First-principles data

According to PBE+D3(BJ), demicheleite-(Br) (BiSBr) (+1% biaxial strain in the (010) plane) has a longest distance from Bi to its first shell of neighbours of 3.042 Å. According to DFT-PBE, Ga5P2Bi3 (Imm2, orthorhombic) (-1.5% biaxial strain in the (100) plane) has a longest distance from Bi to its first shell of neighbours of 2.762 Å and a strain normal to the (100) plane of 1.026 %. At the DFT-PBE level, Cu2BiSbS4 (P2_1/m, monoclinic) (+2.4% uniaxial strain along [010]) shows a longest distance from Bi to its first shell of neighbours of 2.699 Å and a mean transverse strain of -0.734 %. At the DFT-PBEsol level, kyawthuite (BiSbO4) (C2/c) (-1% biaxial strain in the (001) plane) shows a longest distance from Bi to its first shell of neighbours of 2.310 Å and a strain normal to the (001) plane of 1.122 %. According to PBE+D3(BJ), Bi2Se3 (Pnma, orthorhombic) (-1% biaxial strain in the (100) plane) has a longest distance from Bi to its first shell of neighbours of 3.366 Å and a strain normal to the (100) plane of 0.987 %. According to DFT-PBE, Bi7As3 (Cm) (-2% biaxial strain in the (010) plane) has a longest distance from Bi to its first shell of neighbours of 3.490 Å and a strain normal to the (010) plane of 1.480 %. According to DFT-PBEsol, ordered In0.75Ga0.25Bi (Pmm2, orthorhombic) (-1.2% biaxial strain in the (100) plane) has a longest distance from Bi to its first shell of neighbours of 3.807 Å and a strain normal to the (100) plane of 1.512 %. At the DFT (r2SCAN) level, Ge4ScBi3Te10 (Pm, monoclinic) (+1.5% biaxial strain in the (001) plane) shows a longest distance from Bi to its first shell of neighbours of 3.619 Å and a strain normal to the (001) plane of -0.711 %. According to DFT-PBEsol, PdAuBi8 (C222, orthorhombic) (-0.75% uniaxial strain along [010]) has a longest distance from Bi to its first shell of neighbours of 3.595 Å and a mean transverse strain of 0.240 %. According to PBE+D3(BJ), AgBiPCl (Pmn21) (+0.75% uniaxial strain along [100]) has a longest distance from Bi to its first shell of neighbours of 3.202 Å and a mean transverse strain of -0.249 %. At the DFT-PBEsol level, ZnBi (Pbca) (-0.8% biaxial strain in the (001) plane) shows a longest distance from Bi to its first shell of neighbours of 3.009 Å and a strain normal to the (001) plane of 0.759 %. At the DFT (LDA) level, Ta2Nb2AsBi3 (C2, monoclinic) (+1% biaxial strain in the (001) plane) shows a longest distance from Bi to its first shell of neighbours of 2.920 Å and a strain normal to the (001) plane of -0.432 %. According to DFT-PBE, CuMn2BiTe4 (Cm, monoclinic) (+1.5% biaxial strain in the (010) plane) has a longest distance from Bi to its first shell of neighbours of 3.149 Å and a strain normal to the (010) plane of -1.750 %. According to DFT-PBE, CuBiSCl2 (Cmcm, orthorhombic) has a longest distance from Bi to its first shell of neighbours of 3.228 Å. At the DFT-PBE level, Ba4Zn2AsPBi2 (Cm, monoclinic) (+1.5% biaxial strain in the (001) plane) shows a longest distance from Bi to its first shell of neighbours of 2.929 Å and a strain normal to the (001) plane of -1.047 %. At the DFT-PBEsol level, AgBi2S3Br (P2_1/m, monoclinic) (-1.2% uniaxial strain along [100]) shows a longest distance from Bi to its first shell of neighbours of 3.212 Å and a mean transverse strain of 0.410 %. According to DFT-PBE, Ge2Bi2Te5 (Cm, monoclinic) (+2% biaxial strain in the (010) plane) has a longest distance from Bi to its first shell of neighbours of 3.524 Å and a strain normal to the (010) plane of -0.230 %. According to DFT-PBEsol, MnBiS2Cl (C2/m, monoclinic) (+1% biaxial strain in the (001) plane) has a longest distance from Bi to its first shell of neighbours of 2.951 Å and a strain normal to the (001) plane of -0.783 %. According to DFT-PBE, BiSb (P2_1/m, monoclinic) (-1% uniaxial strain along [001]) has a longest distance from Bi to its first shell of neighbours of 3.487 Å and a mean transverse strain of 0.181 %. At the DFT-PBE level, Ba2BiTaO6 (Pmm2) (+2% uniaxial strain along [001]) shows a longest distance from Bi to its first shell of neighbours of 2.457 Å and a mean transverse strain of -0.675 %. According to DFT-PBEsol, LiBiSeTe (Pmn2_1, orthorhombic) (+2% uniaxial strain along [001]) has a longest distance from Bi to its first shell of neighbours of 3.547 Å and a mean transverse strain of -0.345 %. According to DFT-PBE, mullite-type Bi2Al4O9 (+2% uniaxial strain along [010]) has a longest distance from Bi to its first shell of neighbours of 2.455 Å and a mean transverse strain of -0.541 %. At the DFT-PBE level, Bi3V3N8 (Pm, monoclinic) (-1.6% uniaxial strain along [100]) shows a longest distance from Bi to its first shell of neighbours of 2.313 Å and a mean transverse strain of 0.329 %. At the DFT (r2SCAN) level, Bi4AsO4I (C2/m, monoclinic) (+0.75% uniaxial strain along [001]) shows a longest distance from Bi to its first shell of neighbours of 2.455 Å and a mean transverse strain of -0.153 %. At the DFT-PBEsol level, Ni3Sn2Bi2 (Cm, monoclinic) (-1% biaxial strain in the (010) plane) shows a longest distance from Bi to its first shell of neighbours of 2.775 Å and a strain normal to the (010) plane of 0.981 %. According to DFT-PBE, Ba2ZnAsBi (Ima2, orthorhombic) (+2.4% uniaxial strain along [100]) has a longest distance from Bi to its first shell of neighbours of 2.922 Å and a mean transverse strain of -0.416 %. According to DFT (r2SCAN), monoclinic BaBiO3 (C2/m, monoclinic) (+0.5% uniaxial strain along [010]) has a longest distance from Bi to its first shell of neighbours of 2.300 Å and a mean transverse strain of -0.133 %. At the DFT-PBEsol level, In2Al2PBi3 (Pmm2) shows a longest distance from Bi to its first shell of neighbours of 2.876 Å. According to DFT-PBEsol, Bi2AuCuS4 (Pm, monoclinic) (-1.5% biaxial strain in the (001) plane) has a longest distance from Bi to its first shell of neighbours of 3.425 Å and a strain normal to the (001) plane of 1.758 %. At the DFT-PBE level, Ba2ZnBiSb (Ima2, orthorhombic) shows a longest distance from Bi to its first shell of neighbours of 2.887 Å. According to PBE+D3(BJ), Bi2Sb2S3Te3 (Cm) (-1.5% uniaxial strain along [010]) has a longest distance from Bi to its first shell of neighbours of 3.205 Å and a mean transverse strain of 0.490 %. At the DFT-PBEsol level, MgZnBi4O12 (Pm, monoclinic) (+0.8% biaxial strain in the (001) plane) shows a longest distance from Bi to its first shell of neighbours of 2.185 Å and a strain normal to the (001) plane of -0.543 %.